Si–C bond-breaking reaction between H2O and the organosilicate low-k model compound Si(OH)<sub>3</sub>-CH<sub>3</sub> in the aqueous phase, 2 further explicit waters, in pure water, an alternative to the lowest path found, dissociative path by r²SCAN-D4/SMD//B3LYP-D4 (remark: this method missed its lab check; rough, as a constrained structure stands in for a saddle) -> Gibbs free energy barrier at 25 °C (largest rise from the reactants or any preceding minimum) 191.6 kJ mol⁻¹
aqueous-phase reaction of OH⁻ with Ge(GeH<sub>3</sub>)(OH)<sub>2</sub>-GeH<sub>3</sub> (Ge cluster model) that breaks the Ge-Ge bond, 2 additional explicit water molecules, 1 M etchant, associative mechanism by ωB97M-V/SMD//B3LYP-D4 (remark: this method missed its lab check; ωB97M-V's barriers for Ge and SiGe are far above those from measured etch rates) -> Gibbs free energy barrier at 25 °C (largest rise from the reactants or any preceding minimum) 62.0 kJ mol⁻¹, log10 of the per-bond transition state theory rate in s⁻¹ at 25 °C in 1 M etchant 1.9, log10 of the dilute-limit bimolecular TST rate constant per bond in M⁻¹ s⁻¹ at 25 °C 2.2
the aqueous oxidation of the Si-H bond of Si(SiH3)(OH)2-H (a cluster model of silicon) by H2O2 with NH3, 3 further explicit waters, etchant at 1 mol/L, its parts already together, multistep oxidation by PBE0-D3(BJ)/SMD//B3LYP-D4 (remark: this method missed its lab check) -> Gibbs free energy barrier at 25 °C (largest rise from the reactants or any preceding minimum) 57.4 kJ mol⁻¹, log10 of the per-bond transition state theory rate in s⁻¹ at 25 °C with 1 M preformed etchant complex 2.7
Si-Si bond cleavage in Si(OH)<sub>3</sub>-SiF<sub>3</sub> (a cluster model of silicon) by HF in aqueous solution, 3 additional explicit water molecules, 1 M etchant, associative mechanism by r²SCAN-D4/SMD//B3LYP-D4 (remark: this method missed its lab check) -> Gibbs free energy barrier at 25 °C (largest rise from the reactants or any preceding minimum) 43.1 kJ mol⁻¹, log10 of the per-bond transition state theory rate in s⁻¹ at 25 °C in 1 M etchant 5.2
reaction of H3PO4 with NbO(OH)2–ONbO(OH)2 (model compound for Nb2O5) that cleaves the Nb–O linkage in aqueous solution, 3 additional explicit water molecules, 1 M etchant, alternative to the lowest pathway found, incoming group binds to the metal first by ωB97M-V/SMD//B3LYP-D4 (remark: this method missed its lab check; rough, as a constrained structure stands in for a saddle; the metal has fewer neighbors than in many solids, so may react far more easily than its film; the metal may hold too few waters; ωB97M-V's barriers on metals are below measured ones; forms with a further bridge, which can be much lower, were left out) -> Gibbs free energy barrier at 25 °C (largest rise from the reactants or any preceding minimum) 46.1 kJ mol⁻¹
acid hydrolysis of the Si–C bond in the low-k organosilicate cluster model Si(CH<sub>3</sub>)(OH)<sub>2</sub>-CH<sub>3</sub> by aqueous H<sub>3</sub>O⁺, 3 additional explicit water molecules, 1 M etchant, dissociative pathway by ωB97M-V/SMD//B3LYP-D4 (remark: this method missed its lab check; probably too high, as the hydronium must stay beside the bond) -> Gibbs free energy barrier at 25 °C (largest rise from the reactants or any preceding minimum) 161.9 kJ mol⁻¹, log10 of the per-bond transition state theory rate in s⁻¹ at 25 °C in 1 M etchant -15.6, log10 of the dilute-limit bimolecular TST rate constant per bond in M⁻¹ s⁻¹ at 25 °C -15.6
cleavage of the Si–N bond in the oxynitride cluster model Si(OSiH<sub>3</sub>)<sub>2</sub>(NH<sub>2</sub>)–NHSiH<sub>3</sub> of silicon oxynitride by F⁻ and NH<sub>4</sub>⁺ in water, associative reaction path, 1 M etchant as a preformed complex, 3 added explicit waters by LC-ωPBE-D3(BJ)/SMD//B3LYP-D4 (remark: this method missed its lab check; ωB97M-V's Si-N barriers are far below those from measured etch rates) -> Gibbs free energy barrier at 25 °C (largest rise from the reactants or any preceding minimum) 46.4 kJ mol⁻¹, log10 of the per-bond transition state theory rate in s⁻¹ at 25 °C with 1 M preformed etchant complex 4.7
aqueous acid hydrolysis with H<sub>3</sub>O⁺ of the Ti–O bond of Ti(OH)<sub>3</sub>–OSi(OH)<sub>3</sub> (cluster model of Ti silicate), explicit solvation by 3 extra waters, 1 molar etchant, hydrolytic mechanism by PBE0-D3(BJ)/SMD//B3LYP-D4 (remark: this method missed its lab check; the metal has fewer neighbors than in many solids, so may react far more easily than its film; the metal may hold too few waters; ωB97M-V's barriers on metals are below measured ones; forms with a further bridge, which can be much lower, were left out) -> Gibbs free energy barrier at 25 °C (largest rise from the reactants or any preceding minimum) 33.6 kJ mol⁻¹, log10 of the per-bond transition state theory rate in s⁻¹ at 25 °C in 1 M etchant 6.9
the aqueous cleavage of the Si-Ge bond of SiH(GeH3)2-GeH3 (a cluster model of SiGe) by F⁻ with NH4⁺, 3 further explicit waters, etchant at 1 mol/L, its parts already together, associative path by r²SCAN-D4/SMD//B3LYP-D4 (remark: this method missed its lab check; ωB97M-V's barriers for Ge and SiGe are far above those from measured etch rates) -> Gibbs free energy barrier at 25 °C (largest rise from the reactants or any preceding minimum) 94.5 kJ mol⁻¹, log10 of the per-bond transition state theory rate in s⁻¹ at 25 °C with 1 M preformed etchant complex -3.8
the aqueous oxidation of the Si-Si bond of SiH(OSiH3)(SiH3)-SiH3 (a cluster model of silicon's native oxide) by ClO⁻, 3 further explicit waters, etchant at 1 mol/L, one-step oxidation by r²SCAN-D4/SMD//B3LYP-D4 (remark: this method missed its lab check; only the oxidant's O transfer was searched, and its Cl transfer may be much faster) -> Gibbs free energy barrier at 25 °C (largest rise from the reactants or any preceding minimum) 41.9 kJ mol⁻¹, log10 of the per-bond transition state theory rate in s⁻¹ at 25 °C in 1 M etchant 5.5
acid hydrolysis of the Sc–O bond in the Sc<sub>2</sub>O<sub>3</sub> cluster model ScF<sub>2</sub>(H<sub>2</sub>O)-OSc(OH)<sub>2</sub>(H<sub>2</sub>O) by aqueous H<sub>3</sub>O⁺, explicit solvation by 3 extra waters, 1 molar etchant, hydrolytic mechanism by ωB97M-V/C-PCM//B3LYP-D4 (remark: this method missed its lab check; the metal has fewer neighbors than in many solids, so may react far more easily than its film; the metal may hold too few waters; ωB97M-V's barriers on metals are below measured ones; forms with a further bridge, which can be much lower, were left out) -> Gibbs free energy barrier at 25 °C (largest rise from the reactants or any preceding minimum) 59.9 kJ mol⁻¹, log10 of the per-bond transition state theory rate in s⁻¹ at 25 °C in 1 M etchant 2.3
cleavage of the Si–O bond of a SiF<sub>2</sub>-O unit in the ring cluster SiF<sub>2</sub>O(SiH<sub>2</sub>O)<sub>3</sub> (modelling SiO<sub>2</sub>) by H<sub>3</sub>PO<sub>4</sub> in aqueous solution, explicit solvation by 3 further H2O, 1 mol dm⁻³ etchant, associative mechanism as an alternative to the lowest route found by LC-ωPBE-D3(BJ)/SMD//B3LYP-D4 (remark: this method missed its lab check) -> Gibbs free energy barrier at 25 °C (largest rise from the reactants or any preceding minimum) 53.3 kJ mol⁻¹